First-principles data

Within rev-vdW-DF2, CH2C(C)CH2(a) → CH2CC(a) + CH2(a) at the Al-terminated NiAl(100) surface (remark: this method missed its lab check) is found to have an activation energy (E_a) relative to the adsorbed reactant state of 1.85 eV.
Within rev-vdW-DF2, the reaction SiH3CH3* → CH3* + SiH3* on Si-terminated CoSi2(111) precovered with 3.4 (EtCp) per nm² (1.49 nm² cell) (remark: this method missed its lab check on clean surfaces' barriers; the layer has a lower arrangement that the search missed; only an estimate, as no saddle converged) is found to have an activation energy (E_a) relative to the adsorbed reactant state of 3.25 eV and a transition-state energy referenced to the vapor-phase reactant of 2.93 eV.
Within RPBE//rev-vdW-DF2, the reaction HCOOH* → CHOH* + O* on Rh(211) precovered with 1.7 acac per nm² (1.78 nm² cell, acac: acetylacetonate) is found to have an activation energy (E_a) relative to the adsorbed reactant state of 1.08 eV and an E_TS − E(separately adsorbed products) of 1.23 eV.
the reaction CHCCHC* → 2 CHC* on Ni/Si-terminated NiSi(010) (axes b < a < c) was studied in optB88-vdW//rev-vdW-DF2 (remark: the same calculation in rev-vdW-DF2 missed its lab check; the surface itself rearranges), where its activation energy (E_a) relative to the adsorbed reactant state equals 1.28 eV.
Within rev-vdW-DF2, the reaction Ti(CH3CH(CH3)O)3* → Ti(CH3CH(CH3)O)2* + CH3CH(CH3)O* on Si/Ti-terminated C54-TiSi2(131) (axes a < b < c) (remark: this method missed its lab check; the barrier may be too low, as DFT didn't follow the whole path) is found to have an activation energy (E_a) relative to the adsorbed reactant state of 1.35 eV.
the reaction Ir(C2H4)2(Cp)* → Ir(cyclo[CCHCHCHCH])(C2H4)2* + H* on Ir(111) precovered with 5.6 NH per nm² (1.61 nm² cell) was studied in optB88-vdW//rev-vdW-DF2 (remark: the same calculation in rev-vdW-DF2 missed its lab check on clean surfaces' barriers; the layer rearranges into a lower form than its reference; counts from the reactant's rearranged layer; the search may have missed a lower arrangement of the layer), where its activation energy (E_a) relative to the adsorbed reactant state equals 0.77 eV.
Within RPBE//rev-vdW-DF2, the surface reaction SiCl4* → SiCl3* + Cl* over PtSi(011), Si-terminated, axes b < a < c, with a preadsorbed Pt density of 17.7 per nm² (surface cell area 1.58 nm²) (remark: the saddle is mainly another motion than the bond's breaking; the reactant is unbound in this method, so this means little) is found to have an activation energy (E_a) relative to the adsorbed reactant state of 0.33 eV.
Within RPBE//rev-vdW-DF2, the reaction TaCp2N* → TaCpN* + (Cp)* on N-terminated ε-TaN(10-11) (remark: an adsorbate's ring lies on the surface, and has nearly left its metal) is found to have an activation energy (E_a) relative to the adsorbed reactant state of 0.17 eV.
Si2Cl6* → 2 SiCl3* over Si-precovered, Si-terminated NbSi2(10-12) at an extra Si density of 13.7 nm⁻² (surface cell area 1.53 nm²) was studied in optB88-vdW//rev-vdW-DF2 (remark: the same calculation in rev-vdW-DF2 missed its lab check on clean surfaces' barriers; the layer has a lower arrangement that the search missed; DFT didn't follow the whole path), where its activation energy (E_a) relative to the adsorbed reactant state equals 0.58 eV and its transition-state energy referenced to the vapor-phase reactant equals -0.21 eV.
the dissociation of adsorbed MoHF5 into adsorbed MoF5 and H on Mo(110) was studied in r²SCAN+rVV10//rev-vdW-DF2 (remark: the same calculation in rev-vdW-DF2 missed its lab check; the saddle is mainly another motion than the bond's breaking), where its activation energy (E_a) relative to the adsorbed reactant state equals 0.51 eV.
Within RPBE//rev-vdW-DF2, the decomposition of surface-bound N2O to surface-bound N2 and O on Ru(0001) with 5.9 coadsorbed Cl atoms per nm² (surface cell area 1.02 nm²) (remark: the saddle is mainly another motion than the bond's breaking) is found to have an activation energy (E_a) relative to the adsorbed reactant state of 1.06 eV, an E_TS − E(separately adsorbed products) of 3.64 eV, a transition-state energy referenced to the vapor-phase reactant of 0.90 eV and a difference in gas-referenced transition-state energy between the covered and clean surfaces (covered − clean) of 1.02 eV.
the elementary step *CH3NH → *CH3N + *H over Sc/Si-terminated ScSi(010) (lattice parameters ordered c < a < b) was studied in r²SCAN+rVV10//rev-vdW-DF2 (remark: the same calculation in rev-vdW-DF2 missed its lab check), where its activation energy (E_a) relative to the adsorbed reactant state equals 1.69 eV.
Within optB88-vdW//rev-vdW-DF2, the reaction Cu(Cp)* → Cu(cyclo[CCHCHCHCH])* + H* on Al/Cu-terminated θ-CuAl2(101) (remark: the same calculation in rev-vdW-DF2 missed its lab check) is found to have an activation energy (E_a) relative to the adsorbed reactant state of 1.49 eV.
Within r²SCAN+rVV10//rev-vdW-DF2, the reaction Si2Cl6* → SiCl2SiCl3* + Cl* on Si-terminated tetragonal MoSi2(112) precovered with 3.0 (Cp) per nm² (surface cell area 1.65 nm²) (remark: the same calculation in rev-vdW-DF2 missed its lab check on clean surfaces' barriers; the layer rearranges into a higher form than its reference, and a lower one may exist; the search may have missed a lower arrangement of the layer) is found to have an activation energy (E_a) relative to the adsorbed reactant state of 1.14 eV and a transition-state energy referenced to the vapor-phase reactant of 0.51 eV.
CH3N(CH)CH2(a) → CH3NCH2(a) + CH(a) at the Al-terminated Ni2Al3(10-11) surface was studied in r²SCAN+rVV10//rev-vdW-DF2 (remark: the same calculation in rev-vdW-DF2 missed its lab check), where its activation energy (E_a) relative to the adsorbed reactant state equals 1.16 eV.
the surface dissociation step SiH4* + * → SiH3* + H* on Si/Ti-terminated Ti5Si3(0001) was studied in optB88-vdW//rev-vdW-DF2 (remark: the same calculation in rev-vdW-DF2 missed its lab check; the program warned about an electronic state; it probably has a faster way to split), where its activation energy (E_a) relative to the adsorbed reactant state equals 0.43 eV and its transition-state energy referenced to the vapor-phase reactant equals -1.84 eV.
the reaction Hf(CH3O)(MeCp)2(NH)* → Hf(CH3O)(MeCp)2N* + H* on Hf/N-terminated HfN(100) was studied in RPBE//rev-vdW-DF2, where its activation energy (E_a) relative to the adsorbed reactant state equals 0.94 eV.
Within RPBE//rev-vdW-DF2, the reaction CH3CH* → CH3* + CH* on Al/Ru-terminated RuAl(110) is found to have an activation energy (E_a) relative to the adsorbed reactant state of 0.95 eV.
Within r²SCAN+rVV10//rev-vdW-DF2, the reaction AlCl3* → AlCl2* + Cl* on Al-terminated Al3Ti(110) precovered with 3.6 N(CH3)2 per nm² (surface cell area 1.4 nm²) (remark: the same calculation in rev-vdW-DF2 missed its lab check on clean surfaces' barriers; the barrier may be too high, as the path starts above the reactants' lowest state) is found to have an activation energy (E_a) relative to the adsorbed reactant state of 1.45 eV, a transition-state energy referenced to the vapor-phase reactant of -0.47 eV and a difference in gas-referenced transition-state energy between the covered and clean surfaces (covered − clean) of 1.38 eV.
Within RPBE//rev-vdW-DF2, the reaction Al(CH3CH(CH2)CH3)2(Me-amd)* → Al(CH3CH(CH2)CH3)(Me-amd)* + CH3CH(CH2)CH3* on Al/Cu-terminated η2-CuAl(001) (axes b < c < a) (Me-amd: N,N'-dimethylacetamidinate) (remark: the reactant is unbound in this method, so this means little) is found to have an activation energy (E_a) relative to the adsorbed reactant state of 0.41 eV.
the surface reaction chd(ads) → cyclo[CH2CHCHCHCHCH](ads) + H(ads) on Pt(111) (chd: 1,3-cyclohexadiene) was studied in rev-vdW-DF2 (remark: this method missed its lab check), where its activation energy (E_a) relative to the adsorbed reactant state equals 0.64 eV and its transition-state energy referenced to the vapor-phase reactant equals -1.79 eV.
the reaction SiHBr3* → SiHBr2* + Br* on Si-terminated Mo5Si3(110) was studied in r²SCAN+rVV10//rev-vdW-DF2 (remark: the same calculation in rev-vdW-DF2 missed its lab check), where its activation energy (E_a) relative to the adsorbed reactant state equals 0.42 eV and its transition-state energy referenced to the vapor-phase reactant equals -0.11 eV.
Within RPBE//rev-vdW-DF2, the reaction TiCpCl3* → TiCl3* + (Cp)* on Al-terminated γ-TiAl(110) precovered with 19.0 Ti per nm² (1.37 nm² cell) (remark: the surface itself rearranges; the layer rearranges into a lower form than its reference; an adsorbed state may be short-lived; it may split as it lands; the barrier may be far too high, as the path may not begin at the reactant's lowest pose; the path may rise further; only an estimate, as no saddle converged) is found to have an activation energy (E_a) relative to the adsorbed reactant state of 0.83 eV.
the dissociation of adsorbed SiHCl3 into adsorbed SiCl3 and H on the Br-covered, Si-terminated TaSi2(10-12) surface (7.9 Br nm⁻²) (surface cell area 1.53 nm²) was studied in rev-vdW-DF2 (remark: this method missed its lab check on clean surfaces' barriers; the surface itself rearranges; the layer has a lower arrangement that the search missed; the barrier may be too high, as the path starts above the reactants' lowest state; the layer rearranges into a higher form than its reference, and a lower one may exist; may include a further rebuilding of the surface), where its activation energy (E_a) relative to the adsorbed reactant state equals 2.18 eV.